Simulation summary

## Ca3Zn3Te2O12 [Ia-3d], Zn vacancy
r²SCAN with HSE06 band edges results
emission width at 300 K (electron capture at charge -1): 0.69 eV

## Cr2TiTe4(100) surface [C2/m], terminated by Te over Cr
r²SCAN+rVV10 results
work function: 5.05 eV